DFT results

* Ti4WRu3 [P4/mmm], (110)-oriented surface, 4.3 Å film: DFT (r2SCAN) density of states within about 0.2 eV of the Fermi level 0.882 states/eV per atom
* CuHgO2 [C2/m], (010) surface, 4.5 Å film: DFT (r2SCAN) ionization energy 5.2 eV
* Cu2SnS3 [Fdd2], (010)-oriented surface, 11.4 Å film: HISS electron affinity 4.6 eV
* L12 Pt3In [Pm-3m], Cd substituting for Pt, 1 in 24: SOGGA substitution energy 0.0 eV
* HfNbSn2S8 [Pm]: r2SCAN+D3(BJ) mean spacing of the layers 5.873 Å
* NbTi2Mo2S10 [Cm], 2D sheet, 2 layers: DFT (LDA) density of states within about 0.2 eV of the Fermi level 0.542 states/eV per atom
* Mg2Pd3Sn [P-3m1], (10-10)-oriented surface, 11.7 Å film: HSE03 (remark: doubtful: it includes the strain energy of another functional's geometry) surface energy 1.1 J/m2
* In8PCAs6 [P1], close pair: GFN1-xTB (tight binding) interaction energy of the pair (negative for attraction) 0.218 eV
* Co4PtNi4 [I4/mmm]: DFT (PBEsol) lowest optical phonon at the zone centre (negative if imaginary) 145.3 cm⁻¹
* HgZn3STe3 [P3m1]: hybrid DFT (HSE06) calculated smallest direct gap 0.501 eV, hole mass (harmonic mean over directions) 0.236 m_e
* Hf2InN [R3m]: PET-OMat-S (machine-learned potential) lowest optical phonon at the zone centre (negative if imaginary) 76.19 cm⁻¹
* AlGaSiO5 [Cmc21]: DFT (PBEsol) transverse speed of sound in a polycrystal 4.648 km/s, elastic Debye temperature 725.9 K